crystal; system; functional; remark; ΔE of reaction with adsorbates at infinite separation [eV]
reaction Me-amd* → CH3NC(CH3)NCH2* + H* on Ru(10-15) precovered with 3.0 O per nm²; 1.35 nm² cell, Me-amd: N,N'-dimethylacetamidinate; r2SCAN+rVV10//rev-vdW-DF2; not checked against measurements; -0.13